r²SCAN+DMFT at 600 K with no U on the anions, paramagnetic run on Sr3RuO5 (space group P4/mmm), double counting: following, bands: r2scan, kelvin: 600, wavelength: 633 finished: lowest DMFT plasmon energy E_p (most conductive polarization or polarization average) = 1.53 eV